Calculated properties

compound; symmetry; theory; remark; ΔE_mix vs. C2 Cu4CoSi2S7 and C2 Cu4CoSn2S7 [meV/atom]
CoCu4S7SiSn; P1, triclinic; MS1; "not the ground state; doubtful: it includes the strain energy of another functional's geometry"; 3.647